DFT results

With HSE06, we obtain for Al on Hf's site next to Ta on Hf's site in monoclinic HfO2 (P21/c) (charge -1, spin 1/2, about C1 symmetry, nucleus: Ta with 7 O at 2.02 to 2.23 Å, part of the defect and with the most spin) (remark: transition-metal guests' couplings missed their lab check; the orbital term is left out, and may be large; the isotropic part lacks core polarization; in a test radical the isotropic part was over 25% off the all-electron value) a ¹⁸¹Ta anisotropic hyperfine parameter b (A∥ = a + 2b) of 77.5 MHz.
Calculations on gaseous Ti(SiH3)(NMe2)3 (name: tris(dimethylamido)(silyl)titanium) with B2GP-PLYP-D3(BJ)//ωB97X-D3(BJ) (remark: not checked against measurements) yield an IE_v of 7.71 eV, an adiabatic ionisation potential (AIP) for forming the rearranged cation of 6.12 eV, an EA (adiabatic) of 0.49 eV and a VDE (anion) of 1.08 eV.
With r2SCAN, we obtain for tungsten at the coincidence-lattice interface between Ir(111) and the N-terminated (000-1) face of wurtzite-structure AlN (area per solute 0.77 nm², supercell with 4:3 surface cells, rotation angle 30°, in-plane strains in AlN of 1% and 1%) (remark: not checked against measurements; an idealized interface, with no sites tried inside the AlN; the fracture surfaces are metastable) a ΔE$_{seg}$ (free surface) for a solute moving from a bulk Ir substitutional site onto the Ir fracture surface, negative if bound of -0.23 eV.
Calculations on the etch step (*O)2SiF2 + HF(g) + NH3(g) → (*O)SiF3 + *OH + NH3(g) (HF breaking the Si-O back bond, with NH3 as the proton's relay; once the site has reacted with 2 HF) on bare α-quartz SiO2(0001), closed by siloxane bridges (1.44 nm² cell) with HSE06-D3(BJ)//r²SCAN+rVV10 with a ωB97M-V cluster correction (remark: not checked against measurements; a better way to the gas may need less) yield an energy required to desorb the volatile reaction product of 0.72 eV.
Calculations on a nearest-neighbor V$_\text{Al}$–Ge$_\text{Al}$ pair in wurtzite aluminium nitride (P6$_{3}$mc) (q = +1, S = 3/2, approximate Cs symmetry) with DD-PBE0 on HSE06 geometries yield a total aluminum spin population of 0.02 electrons, a total germanium spin population of 0.00 electrons and a total nitrogen spin population of 2.98 electrons.
With HSE06 (partly with r²SCAN force constants) + T-matrix and Boltzmann transport, we obtain for Na$_\text{In}$ in IGZO (R3m) (BTE-RTA at 300 K, ordered configuration, neutral defect density 1 × 10^20 cm^-3) (remark: the same calculation in r2SCAN missed its lab check; the real, disordered material conducts heat much less well) a cut-off frequency below which phonon modes account for 50% of the lattice heat conduction of 1.3 THz and a cutoff phonon mean free path for 50% accumulation of κ$_{lat}$ of 190 nm.
With TASK on r²SCAN+rVV10 geometries, we obtain for the Mo/o-Hf$_{0.5}$Zr$_{0.5}$O$_{2}$/Mo stack in short circuit ((001)-oriented Pca2_1 film, (110)-oriented metal) (8 cation planes thick, ordered alloy, bcc Mo strained to fit the film, abrupt single-domain model, polarization counted from cubic fluorite, with 1/2 F added for each outermost cation at its top interface, at the top electrode) (remark: the same calculation in r2SCAN+rVV10 missed its lab check; includes any change in the interface's bonding) an electron barrier change ΔΦ$_{n}$ upon polarization switching (away from the electrode minus toward it) of -0.53 eV.
With transition-state theory with Eckart tunneling on PBE0-D3(BJ)//ωB97X-D3(BJ), we obtain for the gas-phase silylation Ti(N(CH3)2)2Cl2 + Si2H6 → Ti(N(CH3)2)(SiH3)Cl2 + SiH3N(CH3)2 (remark: not checked against measurements) a log₁₀ of the rate coefficient in cm³ molecule⁻¹ s⁻¹ at 100 °C in the high-pressure limit of -30.6, a log₁₀ of the rate coefficient in cm³ molecule⁻¹ s⁻¹ at 200 °C in the high-pressure limit of -27.6, a log₁₀ of the rate coefficient in cm³ molecule⁻¹ s⁻¹ at 300 °C in the high-pressure limit of -25.6 and a log₁₀ of the rate coefficient in cm³ molecule⁻¹ s⁻¹ at 400 °C in the high-pressure limit of -24.1.
Calculations on a V_O–2H complex near the o-Hf$_{0.5}$Zr$_{0.5}$O$_{2}$(100)/a-SiO$_{2}$ interface (at a depth of 3.0 Å in orthorhombic Hf$_{0.5}$Zr$_{0.5}$O$_{2}$, measured from interface 1) with HSE06 (remark: one site in one model) yield a M$_{tot}$ (spin) for charge state -1 of 1 μB and a maximum Hirshfeld spin moment on a single atom (Zr), charge state -1 of 0.59 μB.
With ωB97M-V//r²SCAN+rVV10, we obtain for the etch step (*N)2(*NH)Si(NH2) + HF(g) → (*N)(*NH)SiF(NH2) + *NH (HF breaking the Si-N back bond (to *N), with a neighbouring group of the surface as the proton's relay) on β-Si$_{3}$N$_{4}$(0001) with surface densities of 6.0 NH$_{2}$/nm² and 6.0 NH/nm² (1.50 nm² surface cell) (remark: not checked against measurements) an energy of the product relative to the separated reactants of -0.19 eV and a minimum ΔE$_{rxn}$ over the sites sampled (separated reactants → product) of -0.28 eV.
With r2SCAN, we obtain for potassium metatantalate (Pm-3m) (cubic perovskite structure, stretched along [111] with the remaining stresses relaxed to zero) (remark: run without spin, though a magnetic state lies lower at the highest stress; past the first instability in r2SCAN) a volumetric strain at a tensile strain of 30% of 15.7 %, a volumetric strain at a tensile strain of 32.5% of 17.4 %, a volumetric strain at a tensile strain of 35% of 19.2 %, a volumetric strain at a tensile strain of 37.5% of 21.1 %, a volumetric strain at a tensile strain of 40% of 23.0 % and a volumetric strain at a tensile strain of 42.5% of 25.0 %.
With r2SCAN, we obtain for an O atom (bonded to 2 In and 1 Ga; 3.93 Å from the defect) at an O vacancy holding two H (charge +2; as one H on metal and a hydroxyl; the missing O was bonded to 3 Ga; nearest metals Ga at 1.9 Å, Ga at 2.0 Å, Ga at 2.4 Å, In at 3.3 Å and Ga at 3.3 Å) in a-In-Ga-O (cation ratio In:Ga = 1:1) (remark: not checked against measurements; a learned potential made the glass; without the cell's charged background, about 0.2 eV higher per unit of positive charge; with the core hole its sign may differ) an O 1s binding energy shift without final-state effects, relative to the O average in the defect-free film of -0.02 eV and an initial-state O 1s core-level binding energy shift relative to the same atom in the defect-free structure of -0.05 eV.
Calculations on the reaction Mo(CH2CHCH2)Cp(CO)2* + O* → Mo(CH2CHCH2)Cp(CO)* + CO2* on Mo(321) with harmonic transition-state theory on r²SCAN+rVV10//rev-vdW-DF2 (remark: the same calculation in rev-vdW-DF2 missed its lab check on barriers; an adsorbate's ring lies on the surface, and has nearly left its metal; the barrier may be too low, as DFT didn't follow the whole path) yield a log10 k$_{fwd}$ (s⁻¹ per site, unit coverages) at 200 °C of -12.9, a log10 k$_{fwd}$ (s⁻¹ per site, unit coverages) at 300 °C of -8.4, a log10 k$_{fwd}$ (s⁻¹ per site, unit coverages) at 400 °C of -5.2 and a log10 of the reverse rate constant in s⁻¹ at 300 °C, per site at unit coverages of -5.7.
With LAK on r²SCAN geometries, we obtain for an In atom (bonded to 6 O; 3.13 Å from the defect) at interstitial H (charge -1; as a hydroxyl; nearest metals Ga at 2.3 Å, In at 2.7 Å, In at 2.8 Å, In at 3.1 Å and Ga at 3.2 Å) in amorphous In-Ga-Zn oxide (In:Ga:Zn = 2:3:1) (remark: such values missed their lab check, which had only other elements; a learned potential made the glass; it may ionize in a larger cell; metals trap two of the electrons, and in HSE06 such forms are almost never as stable as charge +1) a QCC C_Q for In-115 of 184 MHz.
With PBEsol on HSE06 geometries, we obtain for Tc replacing Ga in hexagonal GaN (charge +2, spin 1, about C3v symmetry, nucleus: Ga with 4 N at 1.92 to 2.04 Å, 3.21 Å from the atom with the most spin, mean of 3 alike) a C$_{Q}$(⁶⁹Ga) of 30.3 MHz and a Voronoi spin population of the atom of 0.015 electrons.
With r²SCAN + T-matrix and Boltzmann transport, we obtain for B$_\text{P}$ in zinc-blende aluminum monophosphide (F-43m) (charge q = 0, 2S = 2, n$_{def}$ = 1×10²⁰ cm⁻³) (remark: this method missed its lab check; leaves out scattering by the defect's spin or reorientation; rough, as its electronic state depends on the k-points) a mean defect-induced phonon scattering rate at 1 THz of 0.56 ns⁻¹, a mean defect-induced phonon scattering rate at 1.5 THz of 4.1 ns⁻¹, a mean defect-induced phonon scattering rate at 2 THz of 24 ns⁻¹, a mean defect-induced phonon scattering rate at 3 THz of 110 ns⁻¹, a mean defect-induced phonon scattering rate at 4 THz of 64 ns⁻¹ and a mean defect-induced phonon scattering rate at 6 THz of 43 ns⁻¹.